Task: estimate the HSE06 hybrid DFT result for Bi1 Ca4 I1 Te2 (space group I4/mmm, #139).
Answer: calculated minimum direct band gap 1.760 eV and directional harmonic mean hole mass ⟨1/mh*⟩⁻¹ 0.438 mₑ

Q: What does HSE06+D3(BJ) give for C1 Cl6 Ga4 O1 (space group R3m, #160)?
A: The calculated minimum direct band gap is 3.700 eV and the directional harmonic mean hole mass ⟨1/mh*⟩⁻¹ is 1.035 mₑ.

Q: What does HSE06 hybrid DFT give for In1 N4 Sc1 Y2 (space group P4mm, #99) (+1% (001) biaxial strain)?
A: The calculated minimum direct band gap is 1.477 eV.

Q: What does HSE12s give for Cd3 Pb1 S2 Te2 (space group P3m1, #156)?
A: The calculated minimum direct band gap is 1.146 eV and the directional harmonic mean hole mass ⟨1/mh*⟩⁻¹ is 0.366 mₑ.

Task: estimate the DFT-LDA result for Ca1 Se1 Te3 Zn3 (space group R3m, #160) (+0.8% (0001) biaxial strain).
Answer: calculated minimum direct band gap 1.341 eV

Q: What does TASK give for Hf1 Na2 O3 (space group C2/c, #15)?
A: The calculated minimum direct band gap is 6.281 eV.

Task: estimate the r2SCAN+D4 result for Cd3 Mg1 S4 (space group R3m, #160).
Answer: calculated minimum direct band gap 1.885 eV

Q: What does HISS+SOC give for Cs1 Na1 O4 Os1 (space group I-4, #82)?
A: The calculated minimum direct band gap is 3.252 eV, the Hill-averaged shear modulus GH is 5.97 GPa, the VRH-averaged elastic modulus E is 15.93 GPa, the elastic constant C11 is 31.36 GPa, the elastic constant C12 is 6.43 GPa and the elastic constant C13 is 11.30 GPa.

Q: What does HSE06 hybrid DFT give for Be1 Ge1 Os1 (space group I4mm, #107) (in the BeOsSi lattice)?
A: The calculated minimum direct band gap is 2.353 eV.

Task: estimate the revM11 result for Ba1 Li1 N1 (space group I4mm, #107).
Answer: calculated minimum direct band gap 6.704 eV

Q: What does HSE06 hybrid DFT give for F1 H2 K2 Na1 (space group Cm, #8) (-2.4% (001) biaxial strain)?
A: The calculated minimum direct band gap is 4.657 eV.

Q: What does DFT-LDA give for In3GaSe3S (space group R3m) (at 2 GPa)?
A: The calculated minimum direct band gap is 0.243 eV.

Task: estimate the r2SCAN+D3(BJ)-ATM result for P5 Y1 (space group P21/m, #11) (ε_[010] = +1.6%, uniaxial).
Answer: calculated minimum direct band gap 0.945 eV

Q: What does GW (G0W0 from PBE) give for As1 Ga3 P2 (space group P3m1, #156) ((0001) in-plane biaxial strain of -2.25%, no out-of-plane cell relaxation)?
A: The calculated minimum direct band gap is 2.106 eV.

Task: estimate the rMGGAC result for Au2BrI (space group P-421m) (at 1 GPa).
Answer: calculated minimum direct band gap 2.249 eV

Task: estimate the r2SCAN meta-GGA result for CuGaI4 (space group I-4).
Answer: calculated minimum direct band gap 2.132 eV